Calculated properties

## PdNi$_3$ (space group Cmmm, no. 65), under uniaxial strain of -0.5% in the [001] direction
GGA-PBE results
atomic volume: 12.1 Å^3/atom

## TiSiGe (space group C2/m, no. 12), ε$_{biax}$ = +2.4% in the (001) plane
GGA-PBEsol results
unit-cell parameter a: 14.07 Å
b-axis length: 3.667 Å
c: 7.143 Å
D$_{calc}$: 5.356 g/cm^3
average nearest-neighbor distance: 2.528 Å
shortest Ti nearest-neighbour distance: 2.600 Å